Calculated properties

- RbLuO2 in R-3m, point defect H_{i}^{0}, supercell size: 28 atoms, reference: pure elements: r2SCAN+D4 (remark: doubtful: it includes the strain energy of another functional's geometry) formation energy 2.62 eV
- β-Si3N4 in P63/m, point defect O_{i}^{0}, supercell of 28 atoms, under silicon-rich conditions: GGA-PBE formation energy 1.68 eV